Computed values

crystal & method & remark & energy of the substitutional Ti above the most stable state of Ti there [eV] & energy of the pair of substitutional Ti and a vacancy on Rh sites above the most stable state of Ti there [eV] \\
\hline
Ti diffusion in bulk Rh & r2SCAN & this method missed its lab check & 0.00 & 1.72 \\